Compound	Case	Method	Remark	Average bond length for the stretching mode [angstrom]
α-cristobalite SiO2(101) surface with 4.9 single silanol groups per nm²	band of the O-H stretch of weakly hydrogen-bonded OH bonded to Si (the 2nd highest in wavenumber of 3 such; one mode per cell) at the reacting site after the step Hf-O-H* + TiCl4 → Hf-O-TiCl3* + HCl (earlier: HfCl4 binds at O-H and loses Cl as HCl, then H2O replaces the grafted group's Cl with OH, releasing HCl (three times)), 1.6 nm² cell	rev-vdW-DF2	the product may have lower forms	0.978